{"compound": "SiGe₂N₄", "space_group": "I4̄2d", "system": "Ga_Ge, substitution level 1/8", "method": "DFT (PBEsol)", "total spin moment per cell [μ_B]": 0.999, "largest atomic spin magnetic moment [μ_B]": 0.074}